DFT results

| Formula | System | Method | Remark | Result |
|---|---|---|---|---|
| model SiOCH: methylated a-SiO₂, 2.8 Si-CH₃ nm⁻², 1.4 OH nm⁻² | reaction O-H* + SiH3(nBu) → O-SiH2(nBu)* + H2 (SiH3(nBu) = butylsilane), A = 1.45 nm² per cell | ωB97M-V//r2SCAN+rVV10 | r2SCAN+rVV10 missed its lab check on barriers; one patch of a glass that a learned potential made; the slab may have a lower form | Ea from the adsorbed state 1.73 eV; apparent barrier (transition state vs. separated reactants) 1.04 eV |
| otherwise clean 2×1-reconstructed Si(001) under an in-plane strain of −3.0% | reaction BH2* → BH* + H* (decomposition of an adsorbed fragment; the group's H moves to a surface Si atom that is three or more bonds from its site, and its B atom bonds to a surface Si atom that is two bonds from its site) at the two atoms of one dimer (Si-BH2 and Si-H), A = 2.22 nm² per surface cell | r2SCAN+rVV10 | this method missed its lab check on barriers; a state with two lone dangling bonds may have a lower, spin-polarized form; the surface rearranged as it relaxed | activation energy barrier (Ea) 1.82 eV; activation energy for the back reaction 2.30 eV |